Calculated properties

## Cd₂MgSeTe₂ in Imm2, In incorporated on the Cd sublattice (In_{Cd}) (next to 2 Se and 2 Te), 1 of 10 replaced
hybrid DFT (HSE06) results
substitutional energy: 1.21 eV

## FeCa₃O₄ in Pm3̄m
rSCAN results
remark: doubtful: the run may have ended in a false, metastable or unconverged electronic or spin state
near-Fermi-level density of states (DOS, window half-width ≈ 0.4 eV): 0.402 states/eV per atom
spin polarization near E_F: -100 %

## MoBaO₃ in P6₃/mmc, Sc incorporated on the Mo sublattice (Sc_{Mo}), 1 of 8 replaced
DFT (PBEsol) results
substitutional energy: -3.89 eV

## MoW₂TaSe₈ in P6̄m2, neutral Li interstitial defect (Liᵢ), vs. pure elements, 36 atoms/cell
OFR2 results
remark: doubtful: it includes the strain energy of another functional's geometry
formation energy E_f: -0.47 eV

## Hf2Zr2SnS10 in P-1
r2SCAN+D3(BJ) results
a-axis lattice constant: 3.648 angstrom
b-axis lattice constant: 5.889 angstrom
unit cell dimension c: 15.98 angstrom

## HfGe₃Si₂N₈ in C2/m, P incorporated on the N sublattice (P_{N}) (next to 1 Ge, 1 Hf and 2 Si), 1 of 16 replaced
DFT (LDA) results
remark: doubtful: it includes the strain energy of another functional's geometry
substitutional energy: 3.85 eV

## PdIrLa₄Te₂ in P2/m, neutral La vacancy (V_{La}) (next to 1 Ir, 2 Pd and 3 Te), vs. pure elements, 32 atoms/cell
vdW-DF2 results
remark: doubtful: it includes the strain energy of another functional's geometry
formation energy E_f: 2.11 eV

## Sc4Co2Cu in R-3m
MACE-MPA-0 (machine-learned potential) results
C44: 43.63 GPa
Hill-averaged Poisson ratio: 0.355
longitudinal sound speed in the polycrystalline material: 4.902 km s⁻¹
isotropic aggregate V_S: 2.321 km s⁻¹
Debye characteristic temperature from elastic data: 299.0 K

## Zr2SeTe3 in P-3m1, sheet, 1 layer
rVV10 results
near-Fermi-level density of states (DOS, window half-width ≈ 0.2 eV): 0.199 states/eV per atom

## Pt₄CaGe₂ (001) in P4₂/mnm, thickness t = 9.8 Å
DFT (PBEsol) results
WF: 4.53 eV

## HfTi2Zn3 in P4/mmm
hybrid DFT (HSE06) results
theoretical gap between the highest occupied and lowest unoccupied levels: 0.000 eV

## Hg₃As₂Cl₂ in P1̄
HSE06+D3(BJ) results
theoretical largest gap near E_F: 1.151 eV
theoretical gap between the highest occupied and lowest unoccupied levels: 1.151 eV

## NbHf₂TiC₄ in R3m, neutral antisite Hf on the Nb sublattice (Hf_{Nb}), 32 atoms per supercell
r2SCAN+SOC results
near-Fermi-level density of states (DOS, window half-width ≈ 0.4 eV): 0.195 states/eV per atom

## Ni₂CaO₅ (100) in Pmmn, thickness t = 3.6 Å
hybrid DFT (HSE06) results
maximum atom-resolved spin moment: 0.809 μB

## AuSb₂F₁₂ in P1̄
DFT (LDA) results
remark: doubtful: the average over energy may be far from the value at the Fermi level itself, and can even change the other way
near-Fermi-level density of states (DOS, window half-width ≈ 0.4 eV): 0.192 states/eV per atom

## CdTl₂GeSe₄ in I4̄2m
rev-vdW-DF2 results
volume per atom: 28.0 Å³/atom